{"compound": "single interstitial Cu atom in a-Ta39Al14N47", "system": "largest interstitial voids as initial sites, relaxed, arithmetic mean over sites", "method": "PBEsol on r2SCAN geometries", "remark": "the same calculation in r2SCAN missed its lab check; a learned potential made the glass; an estimate, as the glass settled further at some sites; single hops understate the barrier to diffusion", "solution energy at the saddle point of the lowest-barrier hop, relative to bulk Cu [eV]": 2.40}